[r2SCAN with HSE06's shift] amorphous Si53N40O7 at 2.881 g/cm³ (remark: a learned potential made the glass; this method failed a lab check: refractive index): optical constant n at 633 nm = 2.663
[r2SCAN with HSE06's shift] a-B₁₀C₈₀N₁₀ (mass density 3.281 g cm⁻³) (remark: a learned potential made the glass; this method failed a lab check: refractive index): optical constant n at 633 nm = 2.626